Crystal	Method	Remark	Result
gas-phase reaction WI3 → WI2 + I	PBE0-D3(BJ)	-	R(W-I_LG) in the reactant, LG = leaving group 2.576 angstrom; summed Wiberg-Mayer bond order to the departing ligand 1.07; k_rel (relaxed force constant) of the bond undergoing dissociation 203 N/m; Bader fragment charge of the leaving ligand before dissociation -0.38 e; electronic bond dissociation energy without fragment relaxation 332 kJ/mol
reaction [Ir(OH)3(H2O)3]⁺(aq) ⇌ [Ir(OH)4(H2O)2](aq) + H⁺(aq)	PBE0-D3(BJ)/SMD//B3LYP-D4 with no outer waters and a literature proton hydration energy	the same calculation in ωB97M-V/SMD missed its lab check; the method's mean absolute error on like measurements is 4.1 log units	acid ionization constant (pK_a) at 25 °C 1.6
reaction Si(O)H(OH)(g) → SiH(OH)(g) + O(g)	B2GP-PLYP-D3(BJ)//ωB97X-D3(BJ)	not checked against measurements	BDE at 0 K 6.32 eV
gas-phase dissociation ZrPhCl3 → ZrPhCl2 + Cl	r2SCAN-D4//ωB97X-D3(BJ)	not checked against measurements	BDE at 0 K 5.13 eV